When AuSi2P3 in Cc, no. 9 is calculated with DFT (r2SCAN), the net magnetic moment μ is 0.00 μ_B/atom.
We ran DFT (PBE) on YbAuPb in F-43m, no. 216 and found that its V/N is 27.8 Å³ per atom.
When RaLaCo2O5 in C2/m, no. 12 is calculated with r2SCAN+U, the E_form is -2.32 eV/atom.
When Ca4CoO5 in I4/m is calculated with r2SCAN+U+rVV10, the V/N is 12.8 Å³ per atom.